HSE06 ΔSCF on r2SCAN+rVV10 geometries run on clean α-Al2O3(0001), surface Al atom (bonded to 3 O, and to C of the adsorbate; 0.5 Å above the adsorbate-free surface's top heavy atom) beside reacted AlMe2(OiPr) (split into C4H10AlO (on Al and O) and CH3 (on Al)), coverage 0.73 per nm² (remark: its lab check passed, but had no case like this; other products may be lower) finished: Al 2p3/2 binding energy shift relative to the substrate peak = -0.58 eV